Compound  Method  Remark  Decadic logarithm of the forward rate coefficient in s⁻¹ at 200 °C  Decadic logarithm of the forward rate coefficient in s⁻¹ at 300 °C  Decadic logarithm of the forward rate coefficient in s⁻¹ at 400 °C  log₁₀(k_−1/s⁻¹), reverse step, per site with θ = 1 for each reacting adsorbate, T = 300 °C
elementary step CNH* → NH* + C* on TiN(100) with mixed N/Ti termination  harmonic transition-state theory on optB88-vdW//rev-vdW-DF2  the same calculation in rev-vdW-DF2 missed its lab check on barriers  -1.1  1.5  3.3  7.4